DFT results

## Al7S10 in R32, (11-20) surface, ending in 2 S over 2 Al, from the bulk band edges
r²SCAN results
ionization potential: 6.93 eV

## TaVO5 in P21/c, Ta vacancy, site 4e at 0.44 0.75 0.8
r2SCAN with HSE06 band edges results
remark: further charges may be stable
unpaired electron number in the q = +3 state: 2
unpaired electron number in the q = -1 state: 2
unpaired electron number in the q = -5 state: 0.00

## ordered ZnSiAs0.5P1.5(11-1) surface in C2, outermost layer ZnP, subsurface SiP and, on the other side, outermost layer ZnSiAsP, subsurface SiP
r²SCAN results
surface energy γ̄ (mean of top and bottom surfaces): 0.92 J/m2
unoccupied surface-state position below the conduction band edge: 0.66 eV
mean direction-averaged surface stress (tensile positive): 0.8 N/m

## magnesium metagermanate ilmenite, Al on the Ge site (AlGe)
r2SCAN with HSE06 band edges results
remark: further charges may be stable
unpaired electron number in the q = 0 state: 1
unpaired electron number in the q = -1 state: 0.00

## SnCr2TeO8(010) surface in Cmmm, outermost layer 2 O, subsurface Cr2SnTeO4
r2SCAN+U results
magnetic moment within the atomic spheres of the uppermost Cr atoms: 2.38 μ_B

## ordered BaZr0.75Ti0.25O3 in I4mm, vacancy on the O sublattice (VO), at (0, 0, -0.0), Wyckoff 2a
r2SCAN with HSE06 band edges results
remark: further charges may be stable; By its imaginary polar vibration the perfect crystal would distort at 0 K, and these numbers are for the undistorted form
double donor level (+2/+1) above Ev: 3.80 eV
double donor level (+2/+1) below Ec: 0.35 eV

## GaGeTe in R-3m, As on Te's site
r2SCAN+rVV10 with HSE06 band edges results
acceptor level (0/-1) above Ev: 0.03 eV
acceptor level (0/-1) below Ec: 0.87 eV

## SnCdAg2SeS3(111) surface in Cm, outermost layer S, subsurface Sn, from the bulk band edges
HSE06 results
CBM depth below vacuum: 4.88 eV

## ordered Ba1.5Ca0.5Sn(110) surface in Ibam, outermost layer Sn, subsurface Ba, from the bulk band edges
r²SCAN results
CBM depth below vacuum: 2.47 eV

## UTlBr6 in Cc
r2SCAN+rVV10 results
theoretical minimum direct band gap: 1.55 eV
bandgap calculated with spin–orbit coupling (SOC): 1.28 eV

## Sn2TeBr2 in R-3m
r2SCAN+rVV10 results
layer exfoliation energy: 12.6 meV Å⁻²
energy of exfoliation: 42 meV per atom
E_exf (lower-energy stacking): 12.9 meV Å⁻²
IE (monolayer): 5.96 eV

## α-alumina, C-N pair (CAl–NO)
r²SCAN results
remark: C_Al–N_O(-4) has rearranged away from the named sites; C_Al–N_O(-4) may not be converged; C_Al–N_O(-6) can rearrange into a lower defect; C_Al–N_O(-6) has rearranged away from the named sites; some electrons of C_Al–N_O(-6) may be the host's own; C_Al–N_O(-6) may not be converged; the host may rearrange around C_Al–N_O(-6); the host may rearrange around C_Al–N_O(-4)
transition level (-4/-6) above Ev: 7.19 eV

## ordered Cd0.5Zn0.5S in Pna21, vacancy on the S sublattice (VS), Wyck. 4a, frac. coords. 0.1 0.14 0.61, most defect-favoring growth limit
r2SCAN with HSE06 band edges results
remark: further charges may be stable
E_form at the VBM (q = +2): -1.13 eV
E_form at the VBM (q = +1): 0.62 eV
E_form at the VBM (q = 0): 1.65 eV

## Mg2Au in Pnma, (100) surface, ending in Mg over Mg and Au
r²SCAN results
surface energy γ: 0.94 J/m2

## InAlN2 in I-42d, interstitial N
r2SCAN with HSE06 band edges results
remark: further charges may be stable
ZPL (e⁻ capture at q = +2): 1.78 eV
relaxation energy for electron capture in charge state +2: 0.70 eV
average phonon energy ⟨ħω⟩ for electron trapping at a defect of charge +2: 125 meV
lower bound on the Huang–Rhys factor S for electron capture in charge state +2: 5.6
classical energy barrier to non-radiative electron capture by the defect in charge state +2: 0.41 eV
PL peak position for radiative electron capture by the +2 charge state: 1.08 eV

## MgB12C2 in Imma, vacancy on the B sublattice (VB), lattice site 8h, frac. coords 0 0.09 0.68, in the growth limit where the defect forms most readily
r2SCAN with HSE06 band edges results
remark: further charges may be stable
E_form (EF at midgap): 4.12 eV

## Pt2TlSe3 in P-3m1, I on the Se site (ISe)
r2SCAN with HSE06 band edges results
remark: further charges may be stable
0–0 transition energy for hole capture starting from charge state 0: 0.69 eV
Franck–Condon shift for hole capture at charge 0: 0.15 eV
mean phonon energy ħω for hole capture at q = 0: 16 meV
Huang–Rhys factor (lower bound) for hole capture in the 0 charge state: 9.4
classical hole capture barrier (q = 0): 0.47 eV
luminescence band maximum for radiative capture of a hole by the defect with charge 0: 0.54 eV

## hexagonal perovskite Nb4Ba5O15(0001) surface, outermost layer Ba, subsurface 3 O
r²SCAN results
Δz of surface Ba (positive away from the slab center): -0.24 Å

## CoCaSi in P4/nmm, neutral vacancy on the Si sublattice (VSi), at the Si-rich extreme
r2SCAN+rVV10 results
unrelaxed formation energy E_f: 3.78 eV
variation of the total magnetic moment: 0.0 μ_B

## Cu2SiSe3 in Cc, interstitial Si (Si_i)
r2SCAN with HSE06 band edges results
remark: further charges may be stable
unpaired electron number in the q = +2 state: 0.00
unpaired electron number in the q = 0 state: 0.00
unpaired electron number in the q = -1 state: 1

## In2GeS4(100) surface in C2/m, outermost layer half a plane of Ge, subsurface S
r²SCAN results
theoretical surface gap: 0.77 eV

## Sc5AsSe4 in Immm
r²SCAN results
volume: 20.4 Å³/atom

## ordered InBr0.5Cl0.5 in Amm2
r2SCAN+rVV10 results
stacking period per layer in the parent crystal: 6.05 Å
shortest interlayer contact distance d_min: 3.40 Å

## C16H10N4O8Zn2 in P21/c, (10-1) surface, ending in 2 O (out of H2O4) over half a plane of C, H2O2 (out of H2O4) and CN, from the bulk band edges
HSE06 results
ionization potential: 6.71 eV